Simulation summary

HgCdSb₂S₄Cl₂ (space group Pmn2₁) by DFT-PBE => mean distance from Hg to its 6 nearest neighbours 2.850 Å